Calculations on V₄NiGaC₂ (space group P-6m2, No. 187) with LDA yield a mean atomic volume of 10.8 Å³ per atom.
With HSE06, we obtain for IrCuAl2 (space group Fm-3m) a ΔHf of -0.69 eV atom⁻¹.
With r²SCAN, we obtain for MoGe (space group Cmcm, No. 63) (on the lattice of MoSi) a density of states within about 0.2 eV of the Fermi energy of 0.553 states/eV per atom, a mean magnitude of the group velocity on the Fermi surface of 3.697 10⁵ m/s, a direction-averaged ωp of 4.212 eV and a direction-averaged ρλ of 12.84 10⁻¹⁶ Ω m².
With LDA, we obtain for zirconium germanate (ZrGeO₄) (space group I-4m2, No. 119) (remark: doubtful) a harmonic average of the effective mass of holes over crystal directions of 5.160 m_e.
With GGA-PBEsol, we obtain for Ti₆Ga₂C (space group P4/mmm, No. 123) (-1% uniaxial strain along [001]) a lowest q = 0 optical phonon frequency ν_opt (minus sign if imaginary) of 141.0 cm⁻¹.
Calculations on HfTiSe2Te2 (space group P-3m1) with LDA yield a mean atomic volume of 23.4 Å³ per atom.
Calculations on Be₃ZnSe₄ (space group P-43m, No. 215) (at 5 GPa) with optB88-vdW (remark: without LO-TO splitting) yield an ω_max(Γ) of 574 cm⁻¹.
With r²SCAN, we obtain for SrSc2ZrO6 (space group P-3m1) a lowest q = 0 optical phonon frequency ν_opt (minus sign if imaginary) of 68.45 cm⁻¹.